Crystal & Space group & Case & Theory & Remark & Result \\
\hline
ZrPt$_{2}$S$_{5}$Se & P3m1 & - & TM & doubtful: it includes the strain energy of another functional's geometry & formation energy per atom -0.77 eV/atom \\
Ag$_{3}$PdNi & P2/m & at a pressure of 4 GPa & LDA & doubtful & maximum local spin moment 0.000 μ_B \\
YPdSn & P-62m & - & PBEsol & - & volume per atom 21.1 Å3/atom \\
Ba$_{4}$O$_{3}$F & Pm-3m & - & r2SCAN & - & average DOS within approximately ±0.2 eV of the Fermi level 0.232 states/eV per atom \\
HfGe2 & Cmcm & -4.5% biaxial strain in the (010) plane & r2SCAN & - & softest optical mode frequency at q = 0 (negative if unstable) 80.42 1/cm \\
GaB$_{2}$N$_{2}$P & I-4m2 & +2.4% biaxial strain parallel to (001) & PBEsol & - & softest optical mode frequency at q = 0 (negative if unstable) 215.7 1/cm \\
Y$_{6}$WO$_{12}$ & R-3 & -3% biaxial strain parallel to (11-20) & HSE06 & - & computed lowest direct band-gap energy E$_{dir}$ 4.516 eV \\
Tl$_{3}$VSe$_{4}$ & I-43m & +3% biaxial strain parallel to (111) & HISS & - & computed lowest direct band-gap energy E$_{dir}$ 2.543 eV \\
Fe$_{2}$O$_{5}$ & C2/m & - & r2SCAN & not the ground state; doubtful & arithmetic mean of the Voigt and Reuss shear moduli 71.41 GPa; E$_{VRH}$ 177.6 GPa; ν$_{VRH}$ 0.243; longitudinal wave velocity of the polycrystalline aggregate 6.890 km s⁻¹; transverse sound velocity v$_{t}$ of the polycrystalline aggregate 4.013 km s⁻¹; Debye temperature from elastic constants 610.1 K \\
In4P3As & P3m1 & - & PBEsol+D3(BJ) & without LO-TO splitting & maximum zone-center phonon frequency (no LO-TO splitting) 337 1/cm \\
AuAg & P4/nmm & - & vdW-DF3-opt1 & - & volume per atom 17.1 Å3/atom \\
CaIrSn$_{3}$ & I4mm & - & PBEsol & - & elastic stiffness c33 112.7 GPa; elastic stiffness c44 6.66 GPa; intraband plasma frequency ω$_{p}$ (isotropic average) 3.752 eV; intraband plasma energy for polarisation parallel to the basal plane 3.356 eV; ħω_p,c 4.438 eV; direction-averaged ρλ 22.23 10⁻¹⁶ Ω m² \\